Simulation summary

With GGA-PBEsol, we obtain for ordered Mo₀.₇₅W₀.₂₅O₃ [P1] (biaxial ε∥ = -3%, (001) plane) a lowest zone-centre optic mode frequency (negative when imaginary) of 61.32 cm⁻¹, an average high-frequency dielectric constant of 6.380 and a n∞ (orientational average) of 2.526.
Calculations on LaTi₂Si₂C [P4/mmm] (at the lattice parameters of LaV₂Si₂C) with HSE yield a D(E) averaged from about 0.2 eV below to about 0.2 eV above EF of 0.275 states/eV per atom.
With r2SCAN+SOC, we obtain for WRuCu₂ [Amm2] a D(E) averaged from about 0.2 eV below to about 0.2 eV above EF of 0.642 states/eV per atom.
Calculations on CoPb₂I₆ [C2/m] with rVV10 yield an E_form of -0.74 eV atom⁻¹.
Calculations on magnesium metastannate (MgSnO₃) [P2₁/m] (biaxial ε∥ = -1.5%, (001) plane) with HSE06+D3(BJ) yield a lowest zone-centre optic mode frequency (negative when imaginary) of 85.31 cm⁻¹.
Calculations on Cu₃In [Pm3̄m] (at the lattice parameters of Cu₃Al) with HSE yield a D(E) averaged from about 0.2 eV below to about 0.2 eV above EF of 0.219 states/eV per atom and a ⟨vF⟩ of 14.45 10⁵ m/s.
With PET-OMat-S (machine-learned potential), we obtain for CuHg₂GaS₄ [I4̄2m] a cell volume per atom of 22.8 Å^3/atom.
Calculations on CuAu-ordered copper aluminium disulphide with PBEsol+D3 yield an E_form of -0.90 eV atom⁻¹.